1. Al2GaIn3P6 (Pm), neutral P vacancy defect (Vac_{P}) (site 5 of 6), 24 atoms per supercell: r2SCAN mean outward relaxation of the nearest neighbours around the defect -0.165 Å, maximum host-atom displacement Δr_max 0.707 Å
2. Al3GaIn3N7 (R3m), neutral In vacancy defect (Vac_{In}) (site 3 of 3), 42 atoms per supercell: r2SCAN mean outward relaxation of the nearest neighbours around the defect 0.044 Å, maximum host-atom displacement Δr_max 0.181 Å
3. MgO3Zn2 (P-3m1), neutral Zn vacancy defect (Vac_{Zn}) (site 2 of 2), 48 atoms per supercell: r2SCAN mean outward relaxation of the nearest neighbours around the defect 0.119 Å, maximum host-atom displacement Δr_max 0.129 Å
4. GeN8Sc6Zn (P-42m), neutral Zn on the Sc site (Zn_{Sc}) (site 3 of 3), 32 atoms per supercell: r2SCAN mean outward relaxation of the nearest neighbours around the defect -0.036 Å, maximum host-atom displacement Δr_max 0.048 Å